rutile SnO2, complex formed by an indium atom occupying a tin lattice site and an indium atom occupying a tin lattice site, charge -1, spin 1/2, about Cs symmetry, nucleus: In with 6 O at 2.06 to 2.21 Å, part of the defect, 2.21 Å from the atom with the most spin; PBEsol on HSE06 geometries (remark: the isotropic part lacks core polarization); isotropic hyperfine coupling constant a_iso for ¹¹⁵In -62.6 MHz; anisotropic ¹¹⁵In hyperfine interaction constant b (A∥ = a + 2b) -0.97 MHz
bixbyite In2O3, molybdenum atom occupying an indium lattice site, charge +2, spin 1/2, on the In site with 6 O at a mean 2.19 Å, about C2 symmetry, nucleus: In with 6 O at 2.16 to 2.31 Å, 3.82 Å from the atom with the most spin, mean of 2 alike; PBEsol on HSE06 geometries (remark: rough, as it's sensitive to the k-mesh; the isotropic part lacks core polarization); isotropic hyperfine coupling constant a_iso for ¹¹⁵In 6.95 MHz; anisotropic ¹¹⁵In hyperfine interaction constant b (A∥ = a + 2b) 0.59 MHz
InGaZnO4 (P2/m, No. 10), complex formed by a lithium atom occupying a zinc lattice site and a lithium atom occupying a zinc lattice site, Ga and Zn ordered in rows, charge -1, spin 1/2, about Cs symmetry, nucleus: In with 6 O at 2.14 to 2.26 Å, 3.06 Å from the atom with the most spin; HSE06 (remark: the isotropic part lacks core polarization); isotropic hyperfine coupling constant a_iso for ¹¹⁵In -18.7 MHz; anisotropic ¹¹⁵In hyperfine interaction constant b (A∥ = a + 2b) -0.54 MHz
zincblende InP, complex formed by a cadmium atom occupying an indium lattice site and a cadmium atom occupying an indium lattice site, charge -1, spin 1/2, about C2v symmetry, nucleus: In with 4 P at 2.55 to 2.57 Å, 6.4 Å from the atom with the most spin, mean of 2 alike; HSE06 (remark: probably depends on the cell's size; rough, as it's sensitive to the k-mesh; the isotropic part lacks core polarization); isotropic hyperfine coupling constant a_iso for ¹¹⁵In -36.3 MHz; anisotropic ¹¹⁵In hyperfine interaction constant b (A∥ = a + 2b) 6.32 MHz
monoclinic Ga2O3, complex formed by the gallium vacancy and an indium atom occupying a gallium lattice site, charge -2, spin 1/2, on the Ga site with 4 O at a mean 1.84 Å and the Ga site with 6 O at a mean 2.00 Å, about Cs symmetry, nucleus: In with 6 O at 2.08 to 2.23 Å, part of the defect, 6.8 Å from the atom with the most spin; DD-PBE0 on HSE06 geometries (remark: the isotropic part lacks core polarization); isotropic hyperfine coupling constant a_iso for ¹¹⁵In -0.29 MHz; anisotropic ¹¹⁵In hyperfine interaction constant b (A∥ = a + 2b) 0.04 MHz
baddeleyite (ZrO2), indium atom occupying a zirconium lattice site, charge 0, spin 1/2, about C1 symmetry, nucleus: In with 6 O at 2.10 to 2.36 Å, part of the defect, 2.5 Å from the atom with the most spin; DD-PBE0 on HSE06 geometries (remark: a lower, rearranged state exists; the isotropic part lacks core polarization); isotropic hyperfine coupling constant a_iso for ¹¹⁵In -123 MHz; anisotropic ¹¹⁵In hyperfine interaction constant b (A∥ = a + 2b) 2.48 MHz